Simulation summary

[rev-vdW-DF2//r2SCAN+rVV10] β-Si3N4(0001) surface with 6.0 NH2/nm² and 6.0 NH/nm², reaction N-SiH3* + NH3 → N-SiH2(NH2)* + H2 (co-reactant's ligand exchange; following N-H* + SiH3(NiPr2) → N-SiH3* + HNiPr2; the grafted Si is bonded to one NH of the surface), slab model with a 1.50 nm² lateral cell (remark: not checked against measurements): energy of adsorption before reaction, with negative values for bound states = -0.23 eV, ΔE_rxn from the separated reactants to the separated products = -0.47 eV, ΔE_rxn from the separated reactants to the adsorbed products, prior to desorption = -0.54 eV, energy required to desorb the gaseous product = 0.07 eV
[HSE06 on r2SCAN geometries] a-InGaZnO4 model prepared by cooling at 3 K/ps, O atom (neighbours Ga at 1.81 Å (which has 3 O), In at 2.15 Å (6 O), In at 2.23 Å (5 O); 2.15 Å from the defect) at an O vacancy (charge +1; the missing O was bonded to 2 In, 1 Ga and 1 Zn; nearest metals Ga at 1.5 Å, Zn at 2.0 Å, In at 2.1 Å, In at 2.6 Å and Zn at 3.3 Å) (remark: a learned potential made the glass; this form is never the stable one in HSE06): s contribution to the local spin moment in the PAW sphere = 0.007 electrons, α minus β p-electron population in the atom's PAW sphere = 0.111 electrons
[RPBE//r2SCAN+rVV10] clean In2O3(111), bixbyite (D5_3) structure, reaction InCl3* + NH3(g) → InCl3(NH3)* at a top In atom (originally bonded to 5 O), periodic surface cell, 1.78 nm² in area (remark: not checked against measurements; a state may be metastable; the last uptake includes an O atom's return to its site): reaction energy of ligand uptake = -1.31 eV
[hybrid DFT (HSE06)] baddeleyite (ZrO2), point defect Al_Zr, charge +1, spin 1, about C1 symmetry, nucleus: Zr with 7 O at 2.03 to 2.28 Å, 2.28 Å from the atom with the most spin (remark: a lower, rearranged state exists): CQ(⁹¹Zr) = -43.1 MHz, EFG asymmetry parameter η = 0.23, net unpaired spin inside the atomic Voronoi polyhedron = -0.022 electrons, atomic s spin population ρs (PAW sphere) = -0.004 electrons, net p-electron spin within the atom's projector augmented-wave sphere = -0.001 electrons, d-projected spin magnetization within the atom's PAW sphere = -0.016 electrons
[DFT (r2SCAN)] amorphous oxide of Ga and Zn in the atomic ratio 1:1, Zn atom (bonded to 4 O; 3.75 Å from the defect) at an O vacancy holding one H (charge +1; as H on metal; the missing O was bonded to 2 Ga and 2 Zn; nearest metals Ga at 1.8 Å, Zn at 2.0 Å, Ga at 2.5 Å, Zn at 2.7 Å and Zn at 2.9 Å) (remark: not checked against measurements; a learned potential made the glass; without the cell's charged background, about 0.2 eV higher per unit of positive charge; with the core hole its sign may differ): ΔEB(Zn 1s, initial state) with respect to the pristine-film Zn average = -0.25 eV, Zn 1s binding energy shift without final-state effects, relative to the same atom in the absence of the defect = 0.08 eV
[RPBE] N2 adsorbed on the clean TiN(100) surface, 0.86 intact molecules per nm² (remark: the program warned about an electronic state): min. d(N–Ti), adsorbate N to surface Ti = 2.25 Å
[HISS] m-HfO2, point defect P_Hf, N↑ − N↓ equivalent to 0 μB at q = +1 and 1 μB at q = 0, higher-lying local minimum at q = 0 (remark: one charge is never the lowest (negative U); this method missed its lab check): (+/0) CTL above the VBM = 5.88 eV, (+/0) CTL below the CBM = 0.69 eV
[ωB97M-V/C-PCM//B3LYP-D4] wet-etch reaction in which HF in water breaks the Si-Si bond of silicon modeled as a SiH2F-SiH3 cluster, 3 extra explicit H2O, [etchant] = 1 M, associative pathway (remark: this method missed its lab check): ΔG of the reactant complex vs. separated reactants (25 °C) = 25.3 kJ/mol, Gibbs free energy change at 25 °C from the separated reactants to transition state 1 (Si-F bond-forming step) = 37.2 kJ/mol, relative Gibbs energy of the intermediate adduct (25 °C, separated reactants taken as zero) = 43.6 kJ/mol, relative Gibbs free energy of transition state 2 at 25 °C (Si–Si bond cleavage and H transfer, separated reactants taken as zero) = 97.2 kJ/mol, Gibbs free energy change from the separated reactants to the product complex at 25 °C = -98.6 kJ/mol
[r2SCAN+rVV10//rev-vdW-DF2] CCO(ads) → CO(ads) + C(ads) on Rh(111) (remark: the same calculation in rev-vdW-DF2 missed its lab check; the slab's lower magnetic state isn't used): barrier height from the adsorbed reactant to the transition state = 0.41 eV
[hybrid DFT (HSE06)] single Ni adatom on a freestanding 1T-HfS2 monolayer (remark: such sites, shapes and spins missed their lab check): net spin polarization N_↑ − N_↓ in the +2 charge state = 2 μ_B, distance from Ni to the nearest S atom, charge state q = +2 = 2.24 Å, height of the Ni atom above the outermost atomic plane (q = +2) = 1.03 Å, net atomic charge of Ni from Bader analysis, charge state +2 = 0.92 e, net spin polarization N_↑ − N_↓ in the +1 charge state = 1 μ_B, distance from Ni to the nearest S atom, charge state q = +1 = 2.23 Å
[optB88-vdW//rev-vdW-DF2] reaction 49/6 NiAl(s) + Ni(CO)4(g) → 11/6 Ni5Al3(s) + 4/3 Al2O3(s) + 4 C(s) (remark: this method missed its lab check, putting depositions too far uphill): E_elec(products) − E_elec(reactants) = -14.27 eV, ΔG_rxn (200 °C, each gas at 1 bar) = -12.24 eV, ΔG_rxn (300 °C, each gas at 1 bar) = -11.84 eV, ΔG_rxn (400 °C, each gas at 1 bar) = -11.44 eV
[PW6B95-D3(BJ) on a saddle from the learned potential OrbMol-v2] gas-phase formation of Mo(CH3)I3 and Al(CH3)2I from MoI4 and Al(CH3)3 via ligand exchange (remark: not checked against measurements; DFT didn't confirm this saddle): transition-state electronic energy relative to the separated reactants (triplet path) = -37.9 kJ/mol
[PBEsol on r2SCAN geometries] W (Im-3m), Ir substituting for W at the (112) coherent twin boundary (remark: not checked against measurements): segregation energy at the site closest to the fault plane (negative = bound) = -0.643 eV, ΔE_seg (most favorable site near the fault, negative = segregation favored) = -0.766 eV
[optB88-vdW//rev-vdW-DF2] decomposition of adsorbed cyclo[CH(SiI)CHCHCHCH] to adsorbed cyclo[CH(Si)CHCHCHCH] and adsorbed I on Si-terminated IrSi(011) (cell axes b < a < c) (remark: the same calculation in rev-vdW-DF2 missed its lab check): barrier height from the adsorbed reactant to the transition state = 0.38 eV
[B2GP-PLYP-D3(BJ)//ωB97X-D3(BJ)] gas-phase dissociative ionization e⁻ + ZrH(NHMe)3 → Zr(NHMe)3 + H⁺ + 2 e⁻ (remark: not checked against measurements): reaction threshold energy from thermochemistry at 0 K = 16.71 eV
[TASK on r2SCAN geometries] β-Ga2O3:Cl (C2/m, [Cl] = 6.3×10²⁰ cm⁻³, on 1.11% of O sites), periodic array of neutral dopants, site beside 3 Ga (1 of them tetrahedral), at the undoped r2SCAN lattice, no spin-orbit coupling (remark: not checked against measurements): Fermi energy above the conduction band edge for jellium doping of the pure host to the same electron density = 0.776 eV
[HSE06 + Boltzmann transport with a constant mean free path] fcc La (Fm-3m), r2SCAN structure (remark: the same calculation in r2SCAN missed its lab check; the structure isn't fully relaxed; the lattice has imaginary phonons at 295 K in one or more functionals): ordinary RH at 295 K (low-field limit, negative if electron-like) = 0.533 ×10⁻¹⁰ m³/C
[HSE06-D3//r2SCAN+rVV10] C2H4 adsorbed on amorphous SiO2 with 4.1 Si-CH3 per nm², coverage 0.69 per nm², intact (remark: not checked against measurements; one small patch, and a learned potential made the glass; at best metastable, as a reacted form is lower in r2SCAN+rVV10): E_slab+ads − E_slab − E_ads,free = -0.39 eV
[r2SCAN-D4//ωB97X-D3(BJ)] the gas-phase dissociative ionization e⁻ + BH3(OMe2) → BH3⁺ + Me2O + 2 e⁻ (remark: not checked against measurements): reaction threshold energy from thermochemistry at 0 K = 12.53 eV
[r2SCAN+rVV10] otherwise H-covered Si(001)-2×1, reaction SiH3CH3(g) → SiH2CH3* + H* (dissociative adsorption) at neighbouring atoms of two dimers in one row (bare Si and bare Si), 2.36 nm² cell (remark: this method missed its lab check on barriers): barrier height referenced to the adsorbed state = 0.10 eV, TS energy vs. separated reactants = -0.20 eV, reverse activation barrier Ea(rev) = 2.29 eV, Ea,overall (largest energy increase from any state to a later one) = 0.10 eV
[PBEsol ΔSCF on r2SCAN+rVV10 geometries] amorphous Si2N2O with 1.7 NH2, 3.4 OH and 3.4 NH per nm², surface O atom (bonded to 2 Si; 2.8 Å below the surface's top heavy atom; one of 5 alike) (remark: its lab check passed, but had no case like this; one small patch, and a learned potential made the glass; the surface is metastable, as it has a lower form): binding energy Eb of the oxygen 1s level with respect to the vacuum level on a scale anchored to one measured peak = 536.64 eV, O 1s relative binding energy (substrate line set to zero) = 0.30 eV
[DFT (r2SCAN)] wurtzite AlN (P6_3mc), O_N–B_Al complex, charge state +1: N Bader charge (mean of 3 atoms, 2.1 Å from defect centre) = -2.34 e, Al Bader charge (mean of 3 atoms, 2.5 Å from defect centre) = 2.42 e, q_Bader(Al) for one atom 2.8 Å from the defect center = 2.40 e, Al Bader charge (mean of 2 atoms, 3.1 Å from defect centre) = 2.40 e, Al Bader charge (mean of 2 atoms, 3.6 Å from defect centre) = 2.40 e, N Bader charge (mean of 2 atoms, 3.8 Å from defect centre) = -2.39 e
[r2SCAN + T-matrix and Boltzmann transport] zinc-blende GaAs (F-43m), point defect C_Ga, q = -1, n_def = 1 × 10²⁰ cm⁻³, no scattering by free carriers (remark: this method missed its lab check on dopants that give free carriers; the defect's scattering is probably a little low): lattice thermal conductivity κL at 200 K = 28.6 W/(m·K), lattice thermal conductivity κL at 400 K = 17.5 W/(m·K), lattice thermal conductivity κL at 600 K = 12.7 W/(m·K)
[B3LYP-D4/C-PCM] the intermediate in the aqueous cleavage of the Hf-O bond of Hf(OH)3-OAl(OH)2(H2O) (a cluster model of doped or mixed HfO2) by F⁻, 3 further explicit waters, etchant at 1 mol/L, a path on which the metal first binds the new group; at this point: with the bond whole and a new group other than water on the metal: distance between the central Hf and the leaving O = 2.246 Å, length of the new Hf-F bond = 2.032 Å, angle θ between the newly formed bond and the bond to the leaving group (LG) = 89 °
[ωB97X-D3(BJ)] gaseous C2H3⁻, singlet, anion of: vinyl radical: r(C-C) = 1.352 Å, shortest C–H bond distance = 1.099 Å, maximum C–H bond length = 1.116 Å
[DFT (r2SCAN)] rutile SnO2 (P42/mnm), Si on Sn's site next to a vacancy of Sn, in the lowest form on its migration path (remark: a rival form or path lies close; an unsure charge correction; not checked against measurements): relaxation volume in charge state -4 with the Fermi level at the valence band maximum = -3.7 Å³, defect relaxation volume in charge state -4 at EF = E_CBM = -38.0 Å³
[r2SCAN+rVV10] tetragonal (P42/nmc) ZrO2 with Mg on 3.12% of the cation sites and compensating vacancies on 1.56% of the O sites, stress-free, one quasi-random Zr31MgO63 cell: calculated density = 5.990 g/cm³, effective frequency of the polar phonons = 210 cm-1
[transition-state theory on rev-vdW-DF2//r2SCAN+rVV10] bare Mo(110), trichloro(propyl)silane adsorbed, 1.12 nm² cell, gas at 10 Pa (remark: this method missed its lab check on desorption): log10 θeq of the intact molecule at 250 °C, neglecting reactions = -5.6
[r2SCAN + T-matrix and Boltzmann transport] 3C-SiC, point defect Pt_C, neutral charge state (remark: this method missed its lab check): number density of defects degrading the 300 K lattice thermal conductivity by 10% = 1.7e+18 cm⁻³, number density of defects degrading the 300 K lattice thermal conductivity by 50% = 3.1e+19 cm⁻³
[ωB97M-V/SMD//B3LYP-D4] rupture of the silicon–oxygen bond of the low-k organosilicate model compound Si(CH3)2(OH)-OH by HF in an aqueous medium, 3 extra explicit H2O, [etchant] = 1 M, associative pathway (remark: this method missed its lab check): largest free energy barrier at 25 °C measured from the reactants or any preceding minimum = 86.9 kJ/mol, log10(k_Eyring/s⁻¹) per bond at 25 °C with 1 mol/L etchant = -2.4, decimal logarithm of the second-order Eyring rate coefficient per bond in dm³ mol⁻¹ s⁻¹ at 25 °C and infinite dilution = -2.4
[rev-vdW-DF2//r2SCAN+rVV10] bare GaAs(110) surface, neutral Si atom on Ga's site, slab model with a 1.35 nm² lateral cell (remark: r2SCAN+rVV10 missed its lab check; may include the trapping of the dopant's carrier): ΔE_seg(L6→L1, the top layer), negative for favourable segregation = -0.59 eV, E_seg(6→2), negative = favourable = -0.38 eV, E_seg (layer 6 → layer 3), negative if favorable = -0.29 eV, layer-6-to-layer-4 segregation energy, negative values favour segregation = -0.17 eV
[hybrid DFT (HSE06)] alpha-Al2O3 (R-3c), Ru on Al's site, charge -1: nearest-neighbor Ru–O distance (6 O atoms) = 2.06 Å, Ru–O bond-stretching force constant (6 nearest O neighbours) = 12.1 eV/Å²